Ca3ScTiO6 (space group R-3c) / DFT-r2SCAN / ρ 3.80 g/cm3 / energy above the convex hull of competing phases 55 meV per atom / energy of cohesion 6.24 eV per atom